Calculated properties

Task: estimate the r²SCAN result for tetragonal LaAgGa₂Al₄ (P4/mmm, #123).
Answer: product of resistivity and electron mean free path along the least favourable axis 32.8 ×10⁻¹⁶ Ω m²